* monoclinic arsenic tritelluride, temperature: 300: Boltzmann equation in PET-MAD, on a structure that the potential relaxed and DFT didn't isotropic average of the lattice thermal conductivity κl at 300 K from MLP-based BTE calculations 1.32 W/m·K, largest principal value of the lattice thermal conductivity tensor at 300 K (machine learning interatomic potential, phonon BTE) 2.93 W/m·K, κL along the lowest-κ direction at 300 K (MLIP, BTE) 0.39 W/m·K, κph anisotropy ratio (max/min, 300 K, MLFF + BTE) 7.59, average isotopically pure lattice thermal conductivity at 300 K (BTE, machine-learning potential) 1.33 W/m·K, avg. phonon linewidth/frequency (300 K, BTE, ML potential) 2.28 %; vs measured: thermal conductivity 0.025 W/(cm K), or 2.5 W/(m K) (300 K, lattice part)
* CuAl2PN4 (I-42m, no. 121), temperature: 300: Boltzmann equation in PET-MAD, on a structure that the potential relaxed and DFT didn't isotropic average of the lattice thermal conductivity κl at 300 K from MLP-based BTE calculations 30.73 W/m·K, largest principal value of the lattice thermal conductivity tensor at 300 K (machine learning interatomic potential, phonon BTE) 37.91 W/m·K, κL along the lowest-κ direction at 300 K (MLIP, BTE) 27.14 W/m·K, κph anisotropy ratio (max/min, 300 K, MLFF + BTE) 1.40, average isotopically pure lattice thermal conductivity at 300 K (BTE, machine-learning potential) 31.09 W/m·K, avg. phonon linewidth/frequency (300 K, BTE, ML potential) 0.69 %